Simulation summary

## a-HfO2 with a V3Ir metal gate
r2SCAN results
remark: a learned potential made the glass
vacuum WF of the gate electrode with the dielectric removed: 3.935 eV
unrelaxed work of adhesion: 3.433 J m⁻²

## ZrGa on a Si(110) substrate
r2SCAN with HSE06 band edges results
remark: this method failed its lab check
n-SBH: 0.24 eV
p-SBH: 0.88 eV

## tetragonal Ta3B2(100) on tetragonal AlInAs2(100) [zincblende (110)]
r2SCAN+rVV10 results
shortest interatomic distance across the interface: 2.14 Å
interface dipole: -0.24 eV

## a-Al2O3 with a crystalline Nb3Ti metal gate
r2SCAN with HSE06 band edges results
remark: a learned potential made the glass; doubtful
p-SBH: 4.447 eV

## face-centered cubic Al(111)/orthorhombic Ag2SeO4(001) interface
r2SCAN+rVV10 with HSE06 band edges results
remark: this method failed a lab check: a barrier's change between two metals on one substrate
n-SBH: 0.66 eV
p-SBH: 1.38 eV

## cubic TaIr3(110)/InSe(0001) [P63/mmc] interface
r2SCAN+rVV10 with HSE06 band edges results
remark: this method failed a lab check: a barrier's change between two metals on one substrate
n-SBH: 0.10 eV
p-SBH: 1.02 eV

## vertical PtSTe/HfSSe heterostructure of monolayers
r2SCAN+rVV10 results
binding energy between the layers: 14.60 meV Å⁻²
interfacial distance: 3.664 Å
interface dipole: -0.18 eV

## Pnma LaScO3(100) on Fm-3m Al(110)
r2SCAN+rVV10 results
remark: an idealized interface; this method failed its lab check
inverse interface capacitance 1/Ci (ions relaxed): 0.4 m²/F
excess equivalent oxide thickness Δteq with ions relaxed in the field: 0.1 Å

## CaFe2O4-type SrY2O4(001) on cubic Ca3BiN(110)
r2SCAN+rVV10 results
interfacial work of separation: 0.76 J m⁻²
shortest interatomic distance across the interface: 2.38 Å
interface dipole: 0.11 eV

## rhombohedral BaSnF6(01-12) on rhombohedral Ba2NF(10-11)
r2SCAN+rVV10 results
interfacial work of separation: 0.65 J m⁻²
shortest interatomic distance across the interface: 2.51 Å
interface dipole: 1.43 eV

## cubic Ge(111)/hexagonal InN(10-10)
r2SCAN+rVV10 with HSE06 band edges results
valence band lineup (film measured from the substrate): 1.43 eV
conduction band lineup (film measured from the substrate): 1.42 eV

## rhombohedral perovskite LaCuO3(10-14)/half-Heusler YNiSb(110) interface
r2SCAN+rVV10 with HSE06 band edges results
remark: this method failed a lab check: a barrier's change between two metals on one substrate
n-SBH: 0.39 eV
p-SBH: 0.01 eV

## P4/nmm BiOCl(001) on I4/mmm Ba2ZrO4(001)
r2SCAN+rVV10 with HSE06 band edges results
valence band lineup (film measured from the substrate): -3.21 eV

## a-Al0.8Ga0.2O1.29N0.14/GaN gate stack
r2SCAN with hybrid band edges results
remark: a learned potential made the glass
valence band lineup (semiconductor measured from the insulator): 1.211 eV

## C49 HfGe2(001) on MoSi2-type OsAl2(101)
r2SCAN+rVV10 results
remark: this method failed a lab check: work of separation
interfacial work of separation: 2.68 J m⁻²

## monoclinic TaSe3(001) on rhombohedral LiPb(01-12)
r2SCAN+rVV10 results
interfacial work of separation: 0.85 J m⁻²
shortest interatomic distance across the interface: 2.66 Å
work function difference (film minus the substrate): 1.86 eV

## Cr(110)–LiCl(001) interface
r2SCAN+rVV10 results
film–substrate separation: 2.40 Å

## Sb(0001)–corundum-structured Al2O3(11−20) interface
r2SCAN+rVV10 results
remark: this method failed a lab check: a work of adhesion's change between two substrates
interfacial work of separation: 0.34 J m⁻²
work of adhesion (capped at twice the metal surface energy): 0.34 J m⁻²

## orthorhombic Ag2GeS3(100) on cubic AlP(110)
r2SCAN+rVV10 results
interfacial work of separation: 0.71 J m⁻²
shortest interatomic distance across the interface: 2.11 Å
interface dipole: -0.14 eV

## orthorhombic ZnAs(001) on orthorhombic BiTaO4(010)
r2SCAN+rVV10 results
interfacial work of separation: 0.30 J m⁻²
shortest interatomic distance across the interface: 3.01 Å
interface dipole: 0.50 eV

## a-Ca2La2O5/Si gate stack
r2SCAN with hybrid band edges results
remark: a learned potential made the glass; this method failed its lab check
conduction band lineup (insulator measured from the semiconductor): 1.718 eV
valence band lineup (semiconductor measured from the insulator): 2.22 eV

## HfIr3 on an O-terminated diamond(001) substrate
r2SCAN results
interfacial energy γ: -2.00 J m⁻²

## vertical In2Se3-oct/SbI3 heterostructure of monolayers
r2SCAN+rVV10 with HSE06 band edges results
remark: this method failed a lab check: barrier for holes
valence band lineup (bottom layer measured from the top layer): 0.390 eV

## Sc3CoC4 on an AlGaN2(000-1) substrate
r2SCAN with HSE06 band edges results
remark: this method failed its lab check
n-SBH: 2.20 eV
p-SBH: 1.99 eV